Computed values

Co on Zn's site in wurtzite ZnO [P63mc] (charge +1, 4 unpaired electrons) was studied in r²SCAN, where its Co off-centering distance d_off equals 0.02 Å.